Computed values

compound	system	method	remark	reaction barrier with respect to the adsorbed reactant [eV]	TS energy relative to separated reactants [eV]	activation energy of the reverse reaction, measured from the adsorbed products [eV]
Si(111) with one H on each top Si atom	etch step (*Si)SiH2(OH) + HF(g) + H2O(g) → *SiH + H2O(g) + SiH2F(OH)(g) (HF breaking the last Si-Si back bond, with H2O as the proton's relay), 1.15 nm² surface cell	rev-vdW-DF2//r²SCAN+rVV10	r2SCAN+rVV10 missed its lab check on barriers	1.25	0.35	1.90
α-cristobalite SiO2(101) with 4.9 single Si-OH groups per nm²	etch step (*O)SiF3 + HF(g) → *OH + SiF4(g) (HF breaking the last Si-O back bond; once the site has reacted with 2 HF), 1.63 nm² surface cell	ωB97M-V//r²SCAN+rVV10 with a CCSD(T) cluster correction	r2SCAN+rVV10 missed its lab check on barriers	1.44	0.84	1.17